{"compound": "Li₂TlAsS₄", "space_group": "#121", "method": "DFT (PBEsol)", "remark": "without LO-TO splitting", "highest optical phonon frequency at Γ [1/cm]": 393}
{"compound": "PbAg2Se2", "space_group": "P-3m1", "method": "revTPSS", "atomic volume [Å^3/atom]": 24}
{"compound": "PdZnAs", "space_group": "#216", "method": "HSE06 hybrid DFT", "calculated VBM–CBM gap [eV]": 0.0}
{"compound": "TaHfVN₃", "space_group": "#174", "method": "r2SCAN meta-GGA", "calculated density [g/cm3]": 11.41, "mean NN distance [Å]": 2.100, "unit-cell parameter a [Å]": 5.152, "c-axis length [Å]": 2.865, "average nearest-neighbor distance at the 3-coordinate Hf site [Å]": 2.089}
{"compound": "CdSnZn2Te4", "space_group": "C2/m", "system": "+3% biaxial strain in the (010) plane, other dimensions held", "method": "DFT (PBEsol)", "wavenumber of the lowest-lying optical phonon at the Brillouin zone centre (negative if imaginary) [1/cm]": -33.88}
{"compound": "Mg₂ScPb", "space_group": "#123", "method": "HSE06 hybrid DFT", "B_0 [GPa]": 54}
{"compound": "SnCdHgZnS4", "space_group": "Pm", "method": "r2SCAN meta-GGA", "ΔH_f [eV per atom]": -0.6}
{"compound": "WTa", "space_group": "#227", "system": "in the WMo lattice", "method": "MS-B86bl", "DOS within ~0.2 eV of E_F [states/eV per atom]": 0.625}